Task: estimate the LDA result for cobalt at a Σ5 coincidence-site-lattice symmetric tilt boundary in fcc Ir, (310) plane and [001] tilt axis (sitting substitutionally on Ir positions, solute excess counted as 1.07 solute atoms per nm²) (remark: the solute's site lies off the boundary plane; the functionals differ on the solute's moment).
Answer: local magnetic moment on the Co solute 0.81 μ_B